At the r2SCAN, for the best-conducting or the mean polarisation level, Bi4AsTe7 (No. 164) (remark: above a zero of ε1 at 0.27 eV that is too damped to count) shows a lowest plasmon energy (best-conducting or mean polarization) of 6.07 eV.

At the r²SCAN level, elemental rhodium (Rh) (No. 225) shows an absorption length at 30.4 nm (TDDFT) of 12.2 nm, an absorption length at 58.4 nm (TDDFT) of 3.7 nm, a R(30.4 nm) from TDDFT of 2.14 % and a R(58.4 nm) from TDDFT of 27.1 %.

According to r²SCAN, MnPtZn2 (No. 59) has a maximum local magnetic moment of 3.92 μB, a volume magnetization μ0M of 0.00 T, a Fermi-level spin polarization magnitude of 0.00 % and an energy by which FM order is favored over the best competing order of -27 meV per magnetic atom.

At the r2SCAN+rVV10 level, Al4SiC4 (No. 62) (temperature: 300) shows a maximum directional lattice thermal conductivity at 300 K from the Boltzmann transport equation with r2SCAN of 21.42 W/(m K), a Tr(κL)/3 of the isotopically pure material at 300 K (BTE, r2SCAN functional) of 19.15 W/(m K), a Γ_4ph/Γ_total of heat-carrying phonons at 300 K (r2SCAN, BTE) of 5.0 %, a phonon mean free path at 50% cumulative lattice thermal conductivity at 300 K (BTE, r2SCAN) of 66.8 nm, an aa component of the lattice thermal conductivity tensor at 300 K (BTE with r2SCAN force constants) of 18.73 W/(m K) and a κL along b at 300 K (r2SCAN, phonon BTE) of 21.42 W/(m K).

At the r²SCAN level, ScTiRu2 (No. 225) shows a red-green coordinate a* minus yellow-blue coordinate b* of 1.7.

According to r²SCAN, RbSeO2F (No. 62) has a compression modulus of 16 GPa.

According to r2SCANh, Hg2CdTe2Se (No. 156) has a volume of 33.0 Å³/atom.

According to r²SCAN, Y2AgTe (No. 63) has a phonon mean free path at 50% cumulative lattice thermal conductivity at 300 K (BTE, r2SCAN) of 9.9 nm, a Γ_4ph/Γ_total of heat-carrying phonons at 300 K (r2SCAN, BTE) of 11.7 % and a lattice thermal conductivity enhancement on isotopic purification at 300 K (r2SCAN) of 0.83 %.

According to r²SCAN, Mo2BC (Cmcm) has a magnetic moment of 0.00 μB/atom.

At the r2SCAN+rVV10 level, the (0001) face of Pb9(ClO4)2F16 (No. 148) shows a surface energy σ of 0.28 J/m^2.

According to r2SCAN+rVV10, Ag2In2GeS6 (No. 9) has an aa component of the lattice thermal conductivity tensor at 300 K (BTE with r2SCAN force constants) of 0.72 W/(m K), a κL along b at 300 K (r2SCAN, phonon BTE) of 0.52 W/(m K), a r2SCAN BTE lattice thermal conductivity along c at 300 K of 0.76 W/(m K), a phonon mean free path at 50% cumulative lattice thermal conductivity at 300 K (BTE, r2SCAN) of 44.6 nm, a Tr(κL)/3 of the isotopically pure material at 300 K (BTE, r2SCAN functional) of 0.66 W/(m K) and a Γ_4ph/Γ_total of heat-carrying phonons at 300 K (r2SCAN, BTE) of 21.9 %.

According to r2SCANh, strontium pyroniobate (Sr2Nb2O7) (No. 63) has a formation energy of -3.21 eV atom⁻¹.

According to r2SCAN+U, GdCrF6 (No. 148) has a maximum local magnetic moment of 6.84 μB, a volume magnetization μ0M of 0.38 T and an energy by which FM order is favored over the best competing order of -2 meV per magnetic atom.

At the r2SCAN, harmonic level, La2Zn3Ge6 (No. 63) shows a square root of the one-axis MSD of germanium atoms at 298 K calculated with the r²SCAN functional of 0.0873 Å.

According to r2SCAN+rVV10, KCu4As2 (No. 166) has a shear modulus of 23 GPa and a Young's modulus E of 63 GPa.

At the r2SCAN+rVV10 level, the (221) face of Ba6Sb3O (No. 36) shows a surface energy σ of 0.44 J/m^2.

At the r²SCAN level, K2HfTe3 (No. 12) shows a magnetic moment of 0.00 μB/atom.

At the HSE06 level, Y2Ti3O9 (No. 62) shows a magnetic moment of 0.00 μB/atom.

According to r2SCAN+rVV10, Ag2CdSiTe3S (No. 8) has a calculated density of 5.64 g/cm³, an E_hull (compound itself excluded from the hull) of 63 meV per atom and a cohesive energy (E_coh) of 3.14 eV atom⁻¹.

At the r2SCAN+rVV10 level, the (100) face of Hg2GeSiAs4 (No. 82) shows a surface energy σ of 0.69 J/m^2.

As measured, CuWO4 (P-1) has a density of 7.5 g/cm³ (298 K). At the r²SCAN level, triclinic cupric tungstate shows a calculated density of 7.74 g/cm³, an E_hull (compound itself excluded from the hull) of 4 meV per atom and a cohesive energy (E_coh) of 5.65 eV atom⁻¹.

At the phonons alone in r2SCAN, at 300 K level, Sc4GaS3 (No. 139) shows a r2SCAN electron mean free path at 300 K of 11.5 nm.

According to r2SCAN+rVV10, Ca3MgSe4 (No. 221) has a magnetic moment of 0.00 μB/atom.

At the r2SCAN+rVV10 level, RbNa2YI6 (No. 5) shows a calculated density of 4.00 g/cm³, an E_hull (compound itself excluded from the hull) of 43 meV per atom and a cohesive energy (E_coh) of 3.16 eV atom⁻¹.